First-principles data

We ran B2GP-PLYP-D3(BJ)//ωB97X-D3(BJ) on the gas-phase dissociative ionization e⁻ + AlF3(py) → AlF3⁺ + pyridine + 2 e⁻ (py: pyridine) (remark: not checked against measurements) and found that its thermochemical threshold energy at 0 K is 16.26 eV.